Computed values

r2SCAN+rVV10//rev-vdW-DF2 run on the reaction CH3CH2CH2* → CH3CH2CH* + H* on Al-terminated γ-TiAl(110) (remark: the same calculation in rev-vdW-DF2 missed its lab check; the slab's lower magnetic state isn't used) finished: Ea from the adsorbed reactant = 0.67 eV
RPBE//rev-vdW-DF2 run on dissociation of adsorbed CH3N into adsorbed CH3 and N on Rh(111) finished: Ea from the adsorbed reactant = 1.68 eV
r2SCAN+rVV10//rev-vdW-DF2 run on reaction Sc(cyclo[C(CH2)CHCHCHCH])* → Sc* + cyclo[C(CH2)CHCHCHCH]* on Al/Sc-terminated Al3Sc(111) precovered with 12.1 N per nm², cell cross-section 1.16 nm^2 (remark: the same calculation in rev-vdW-DF2 missed its lab check on clean surfaces' barriers; the surface itself rearranges; the layer rearranges into a lower form than its reference; the layer has a lower arrangement that the search missed; counts from the reactant's rearranged layer; the top may be too high, as its layer is in a higher form than the reactant's; may include a further rebuilding of the surface) finished: Ea from the adsorbed reactant = 2.83 eV
RPBE//rev-vdW-DF2 run on conversion of the ring species cyclo[CH2CH2CH2CH2CH2CH]* to cyclo[CH2CH2CH2CH2CHCH]* with release of H* onto Mo(321) finished: Ea from the adsorbed reactant = 0.36 eV
rev-vdW-DF2 run on CHCCHCHCCH* → CHCCHCHC* + CH* on W(110) (remark: this method missed its lab check) finished: Ea from the adsorbed reactant = 1.00 eV, apparent activation barrier, referenced to the gas-phase reactant = -7.62 eV
rev-vdW-DF2 run on the reaction Si2Cl6* → 2 SiCl3* on Si-terminated IrSi(011) (axes b < a < c) (remark: this method missed its lab check; only an estimate, as no saddle converged) finished: Ea from the adsorbed reactant = 0.77 eV, apparent activation barrier, referenced to the gas-phase reactant = 0.21 eV
r2SCAN+rVV10//rev-vdW-DF2 run on cyclo[CH2CH2CH2CH2CH]* → cyclo[CH2CH2CH2CHCH]* + H* on the Si-terminated (110) surface of Mo3Si (remark: the same calculation in rev-vdW-DF2 missed its lab check) finished: Ea from the adsorbed reactant = 1.19 eV
optB88-vdW//rev-vdW-DF2 run on the reaction CN* → C* + N* on Si-terminated hexagonal MoSi2(10-11) (remark: the same calculation in rev-vdW-DF2 missed its lab check; the surface itself rearranges; a much lower path may exist) finished: Ea from the adsorbed reactant = 2.04 eV
RPBE//rev-vdW-DF2 run on the reaction SiCl3F* → SiCl3* + F* on Si-terminated CoSi2(111) (remark: the reactant is unbound in this method, so this means little) finished: Ea from the adsorbed reactant = 1.51 eV
RPBE//rev-vdW-DF2 run on the reaction CH3C(C)CH3* → CH3C(C)CH2* + H* on Al/Ni-terminated NiAl(110) (remark: the surface itself rearranges) finished: Ea from the adsorbed reactant = 1.32 eV
RPBE//rev-vdW-DF2 run on dissociation of adsorbed CH3CH2CH2CH into adsorbed CH3CH2CH2C and H on Ir(211) finished: Ea from the adsorbed reactant = 0.35 eV
rev-vdW-DF2 run on reaction Ru(Me-amd)2(CO)2* → Ru(Me-amd)(CO)2* + Me-amd* on Ru(0001), Me-amd: N,N'-dimethylacetamidinate (remark: this method missed its lab check; DFT didn't follow the whole path) finished: Ea from the adsorbed reactant = 0.17 eV, apparent activation barrier, referenced to the gas-phase reactant = -3.46 eV